BaCe₂O₄ in Pnma by r2SCAN+U => E above hull 0.0 meV atom⁻¹, calculated density 6.54 g/cm^3
ThNi in Pnma by r2SCAN meta-GGA => mean Bader effective charge Q_B of Th 1.23 e, mean Bader effective charge Q_B of Ni -1.23 e
La2Ni4AuP3 in P-4m2 by r2SCAN meta-GGA => computed fundamental gap including spin–orbit effects 0.00 eV
Mg2MoRh3 in P4/mmm by r2SCAN meta-GGA => magnitude of the Mo quadrupole coupling constant 1.06 MHz, maximum molybdenum nuclear quadrupole resonance (NQR) frequency 0.319 MHz
Ta₃RhBe₈ in P3m1 by r2SCAN meta-GGA => 450 nm reflectance 53 %, 550 nm reflectance 55 %, 633 nm reflectance 57 %, 650 nm reflectance 59 %
La2Au3GaAl4 in P-4m2 by r2SCAN meta-GGA => 4s-projected electron count per Ga site in the occupied bands 1.1, centroid of the occupied Ga 4s PDOS (E_F = 0) -6.68 eV, 4p-projected electron count per Ga site in the occupied bands 2.3, centroid of the occupied Ga 4p PDOS (E_F = 0) -3.21 eV, 3p-projected electron count per Al site in the occupied bands 2.2, centroid of the occupied Al 3p PDOS (E_F = 0) -3.06 eV
V₄SiC₂ in Cmcm by r2SCAN meta-GGA => incompressibility 242 GPa
Hf₆P₂N in C2/m by r2SCAN meta-GGA => unscreened Drude plasma energy 3.28 eV, smallest principal value of unscreened ħω_p 2.26 eV, lowest plasmon energy 19.75 eV, solar absorptance α_s (opaque) 46 %, daylight transmittance of a 10 nm film 23 %, hyperbolic bandwidth 0.00 eV
NbRhGe in F4̄3m by r2SCAN meta-GGA => E above hull 7 meV atom⁻¹, cohesive energy (E_coh) 5.91 eV/atom, calculated density 8.51 g/cm^3
La4Y5 in I4/mmm by r2SCAN meta-GGA => plasma energy 2.38 eV, Fermi-surface rms average of v_F 2.90 ×10⁵ m/s, ρ_0λ product 27.3 ×10⁻¹⁶ Ω m², min. plasma freq. 2.06 eV, largest principal plasma frequency 2.92 eV, ρλ product along the best axis 18.0 ×10⁻¹⁶ Ω m²
Li₃Bi₂PuSe₆ in C2/m by r2SCAN meta-GGA => 4p-projected electron count per Se site in the occupied bands 4.7, normalized first moment of the occupied Se 4p projected density of states about the VBM -2.41 eV
hollandite RbCr₄O₈ by r2SCAN+U => V_zz at the Rb nucleus 5.39 ×10²¹ V/m², quadrupole asymmetry parameter for rubidium 0.00, magnitude of the Rb quadrupole coupling constant 17.4 MHz, maximum rubidium nuclear quadrupole resonance (NQR) frequency 8.69 MHz, V_zz at the Cr nucleus -4.14 ×10²¹ V/m², quadrupole asymmetry parameter for chromium 0.98
NaBa2Cu3O6 in Fmmm by HSE06 hybrid DFT => computed smallest direct gap 2.04 eV
Cs₅AtBr₄ in Immm by r2SCAN+rVV10 => m_e* 0.37 m₀
TiNi₆Al₆ in Immm by r2SCAN meta-GGA => mean Bader effective charge Q_B of Ti 1.23 e, mean Bader effective charge Q_B of Ni -1.69 e, mean Bader effective charge Q_B of Al 1.48 e
Sr₂PdIn₃ in Cm by r2SCAN meta-GGA => interband part of Im ε(ω) at a photon energy of 3 eV 9.0, interband part of Im ε(ω) at a photon energy of 5 eV 4.1
Sc₅PS₄ in Immm by r2SCAN meta-GGA => incompressibility 105 GPa
NaEuTiNbO₆F in Imma by r2SCAN meta-GGA => opposite-spin valence band edge below the VBM 0.05 eV, opposite-spin CBM relative to the overall CBM 2.87 eV
Bi₆ScNb₃O₁₈ in P1 by r2SCAN meta-GGA => E above hull 0.0 meV atom⁻¹, cohesive energy (E_coh) 5.33 eV/atom, calculated density 7.91 g/cm^3, formation enthalpy with spin-orbit coupling -2.078 eV/atom
LaPd₃Zn₉ in C2/m by r2SCAN meta-GGA => density of states at the Fermi level 0.46 per eV per atom
CuSc5Te8 in F-43m by r2SCAN+rVV10 => 3d-projected electron count per Cu site in the occupied bands 9.8, normalized first moment of the occupied Cu 3d projected density of states about the VBM -1.68 eV, 3d-projected electron count per Sc site in the occupied bands 1.6, normalized first moment of the occupied Sc 3d projected density of states about the VBM -2.19 eV, 5s-projected electron count per Te site in the occupied bands 1.8, normalized first moment of the occupied Te 5s projected density of states about the VBM -10.75 eV
YMg₂Pt₄Al in R3̄m by r2SCAN meta-GGA => V_zz at the Al nucleus -1.65 ×10²¹ V/m², quadrupole asymmetry parameter for aluminum 0.00, magnitude of the Al quadrupole coupling constant 5.84 MHz, maximum aluminum nuclear quadrupole resonance (NQR) frequency 1.75 MHz
Ni₅Cr(PO₄)₆ in R3 by HSE06 hybrid DFT => largest sphere-integrated Ni moment magnitude 1.84 μB, largest sphere-integrated Cr moment magnitude 1.48 μB, largest sphere-integrated O moment magnitude 0.32 μB
calcium indium sulfide in Imma by r2SCAN meta-GGA => a-axis electron effective mass 0.14 m₀, electron effective mass along c 0.17 m₀, electron m* (∥ b) 0.19 m₀